## alpha-Al2O3 (R-3c), N on O's site next to a vacancy of Al, charge -3, spin 1/2, about C1 symmetry, nucleus: Al with 6 O at 1.91 to 1.92 Å, part of the defect, 3.71 Å from the atom with the most spin
hybrid DFT (HSE06) results
remark: the isotropic part lacks core polarization
principal ²⁷Al hyperfine coupling of smallest magnitude: 0.51 MHz
aluminum-27 A-tensor principal value ranked second by magnitude: -0.73 MHz
²⁷Al principal hyperfine constant A$_{ii}$ (largest in magnitude): -0.74 MHz

## wurtzite AlN (P63mc), As on N's site, charge +1, spin 1/2, about C3v symmetry, nucleus: Al with 4 N at 1.88 to 1.90 Å, 3.61 Å from the atom with the most spin, mean of 6 alike
hybrid DFT (HSE06) results
remark: the isotropic part lacks core polarization
principal ²⁷Al hyperfine coupling of smallest magnitude: -1.36 MHz
aluminum-27 A-tensor principal value ranked second by magnitude: -2.17 MHz
²⁷Al principal hyperfine constant A$_{ii}$ (largest in magnitude): -2.29 MHz